Simulation summary

formula; space group; case; theory; remark; result
HfVO4; -; (010) thin film, ~13 Å thick ({110} of the parent tetragonal lattice); r²SCAN; -; "density of states N(E) averaged over approximately EF ± 0.2 eV 0.172 states/eV per atom; spin polarization near EF 100 %; highest spin moment of any atom 0.903 Bohr magnetons"
TiSi2-type titanium digermanide; -; (100) surface plane, slab thickness = 6.2 Å; WC; -; density of states N(E) averaged over approximately EF ± 0.2 eV 0.860 states/eV per atom
LiFeP; P4/nmm, #129; (100) surface plane, slab thickness = 3.7 Å; PBEsol; doubtful; density of states N(E) averaged over approximately EF ± 0.2 eV 1.031 states/eV per atom
Co2GaAs; -; (001) thin film, thickness t ≈ 9 Å (ordered-cell indices), Pt substitution at the outermost Co sites; PBEsol; doubtful; density of states N(E) averaged over approximately EF ± 0.2 eV 0.651 states/eV per atom